Q: What does ωB97M(2)//PBE0-D3(BJ) give for the gas-phase reaction SiCl2(C2H4) → SiCl2 + C2H4 (remark: not checked against measurements)?
A: The bond dissociation enthalpy at 298 K is 95.8 kJ/mol.

Task: estimate the DFT-LDA result for wurtzite AlN containing 33.3 at.% scandium relative to total cations (cell relaxed to zero stress, single Al₃₂Sc₁₆N₄₈ SQS, all units switched together via the layered hexagonal phase) (remark: not checked against measurements).
Answer: switching barrier 46.0 meV per formula unit and energy of the reversed state relative to the start, with the dopants left in place 1.3 meV per formula unit

Q: What does r²SCAN+rVV10 give for aluminum-doped tetragonal Hf₀.₅Zr₀.₅O₂ (space group P42/nmc) with Al on 12.5% of its cation sites and compensating vacancies on 3.12% of its O sites (epitaxial constraint: polar phase (111), biaxial strain -2%, orientation of lowest energy for this phase, 1 SQS, Hf₁₄Zr₁₄Al₄O₆₂) (remark: not checked against measurements; the tetragonal cell is distorted, and is tetragonal only on average)?
A: The mean optical permittivity is 4.68.

Q: What does HSE06 + transition-state theory with a kT/h prefactor give for an N vacancy near the interface of Si₃N₄ deposited on the polar faces of Al₀.₂₅Ga₀.₇₅N (3.4 Å into the amorphous Si3N4 from interface 1, the metal face, (0001), of Al0.25Ga0.75N against Si3N4, total charge +2, reaction: H in the N vacancy → the vacancy + H on a nearby anion) (remark: one path at one site in one model; not checked against measurements)?
A: The log10 of the zero-point-corrected forward rate per second (at 125 °C) is -5.2, the log10 of the zero-point-corrected forward rate per second (at 400 °C) is 2.4, the log10 of the zero-point-corrected reverse rate per second (at 125 °C) is -8.9 and the log10 of the zero-point-corrected reverse rate per second (at 400 °C) is 0.2.

Task: estimate the DFT (r2SCAN) result for interstitial oxygen in amorphous indium gallium zinc oxide (In:Ga:Zn = 5:1:6) (charge 0, as a peroxide ion, with O bonded to In at 2.24 Å, In at 2.31 Å, Zn at 2.42 Å, and O bonded to In at 2.20 Å, In at 2.31 Å, In at 2.35 Å) (remark: a learned potential made the glass).
Answer: O-O bond length 1.483 Å, highest harmonic wavenumber of the defect's atoms, with the host held 872 cm-1 and mean Bader charge of that O -0.71 e

Q: What does RPBE give for silicon at the coincidence-lattice interface of copper (111) with the nitrogen-terminated (111) face of TiN (1 solute per 0.66 nm², 4:3 surface unit cell match, twist angle 30°, TiN strain -2.4% and -2.4%) (remark: not checked against measurements; an idealized interface, with no sites tried inside the TiN)?
A: The segregation energy from a substitutional site in bulk Cu (negative if bound) (most stable site) is -0.30 eV.

Q: What does optB86b-vdW give for a 5-layer stack of MoS2 in AbA BaB CbC BaB AbA stacking (stacking notation starts at the bottom, capitals mark anions) (remark: not checked against measurements)?
A: The lattice constant (fixed at the lone layer's) is 3.161 Å, the interlayer binding energy (per interface) is 25.29 meV/Å², the electrostatic potential step (vacuum above minus below) is 0.0 mV and the out-of-plane 2D polarization (positive upward) is 0.000 pC/m.

Q: What does DFT (r2SCAN) give for nitrogen substituting for oxygen in amorphous InGaZnO₄ with a low density of 4.75 g/cm³ (charge 0, with N bonded to Zn at 1.97 Å, Zn at 1.98 Å, Zn at 2.00 Å, In at 2.10 Å) (remark: a learned potential made the glass)?
A: The Bader charge of that N is -1.24 e.

Task: estimate the r²SCAN+rVV10//rev-vdW-DF2 result for the reaction CNH* → CN* + H* on Al-terminated θ-CuAl2(001) (remark: not checked against measurements; the surface itself rearranges).
Answer: reaction energy (each species adsorbed separately) -0.06 eV

Q: What does r²SCAN+rVV10 give for W5 adsorbed on single-layer 1T-HfS₂ (most favorable lying-down configuration) (remark: the flat form isn't level)?
A: The shortest W-W distance within the cluster is 2.29 Å, the shortest distance to a surface S atom is 2.31 Å, the net Bader charge on the cluster is 1.83 e, the net Hirshfeld spin moment on the cluster is 1.7 μB and the adhesion energy against the free cluster frozen in this shape (positive if bound) is 8.26 eV.

Task: estimate the ωB97X-D3(BJ) result for the gas-phase formation of MoO₂ClI and Al(CH₃)₂I from MoO₂I₂ and Al(CH₃)₂Cl via ligand exchange.
Answer: reaction entropy at 298 K and 1 bar 7.3 J/(mol K) and zero-point contribution to the reaction enthalpy 0.3 kJ/mol

Task: estimate the PBEsol ΔSCF on r²SCAN+rVV10 geometries result for an O atom (in ClMoO2; bonded to Mo, and to Ga of the surface) of the adsorbed product of the step MoO2Cl2 → MoO2Cl* + Cl* on GaN(101̄0) (clean surface) (adsorbate coverage of 1.01 per nm²) (remark: its lab check passed, but had no case like this; the product may have lower forms; less sure, as electrons probably drifted into a level that the hole pulls down).
Answer: core-level O 1s binding energy (from the vacuum level of the adsorbate-free surface, calibrated to one measured line) 535.78 eV